First-principles data

Formula & Symmetry & Case & Functional & Remark & Result \\
\hline
VCo2Ga3 & P4/mmm & neutral V-on-Co antisite, 24-atom cell, from the pure elements & DFT-PBEsol & - & formation enthalpy 1.12 eV \\
Au2Cu3 & - & slab cut parallel to the (001) plane, about 15 Å thick, with lithium in place of the outermost gold & DFT-PBEsol & doubtful & density of states within about 0.2 eV of the Fermi energy 0.380 states/eV per atom \\
Hf3ZrCo2 & Pmc21 & Ni substituting for Co (next to 5 Hf and 2 Zr), 1 in 8 & DFT-PBEsol & - & density of states within about 0.4 eV of the Fermi energy 0.756 states/eV per atom \\
tetragonal H2Sr2Te & #139 & (100) facet, thickness t = 12.3 Å & mBEEF & - & calculated minimum vertical band gap 0.484 eV \\